Within AFQMC on cohesion (against r2SCAN), Cs2HgSnSe4 (space group I-42m) is found to have a correction by AFQMC to the cohesive energy of 0.07 eV per atom.